* BiGeTe3 (No. 12): r²SCAN+rVV10 Bader volume averaged over Bi sites 26.7 Å^3, Bader volume averaged over Ge sites 21.5 Å^3, Bader volume averaged over Te sites 37.5 Å^3
* MgCu4ZnGa2 (No. 123): r²SCAN Cu 3d contribution to N(E_F) in states per eV per Cu atom 0.059, Zn 3d contribution to N(E_F) in states per eV per Zn atom 0.007, Ga 4s contribution to N(E_F) in states per eV per Ga atom 0.051, Ga 4p contribution to N(E_F) in states per eV per Ga atom 0.36